Computed values

compound & system & method & remark & core-level Ti 2p3/2 binding-energy shift (relative to the substrate's own line) [eV] \\
\hline
TiN(111), with a full layer of NH in the places of the next N & surface Ti atom (bonded to 3 N, and to 2 F of the adsorbate; 1.0 Å above the adsorbate-free surface's top heavy atom) beside reacted F2 (split into 2 × F (on Ti)), coverage 1.08 per nm² & PBEsol ΔSCF on r2SCAN+rVV10 geometries & its lab check passed, but had no case like this; an idealized termination; other products may be lower & 1.30 \\
hydroxylated anatase TiO$_{2}$(001) surface (4.7 terminal OH/nm²) & surface Ti atom (bonded to 5 O, and to O of the adsorbate; 1.6 Å below the adsorbate-free surface's top heavy atom) beside intact adsorbed EtOH, 0.78 nm⁻² coverage & HSE06 ΔSCF on r2SCAN+rVV10 geometries & the real surface's full reconstruction is left out; less sure for a transition metal in a compound & 0.02 \\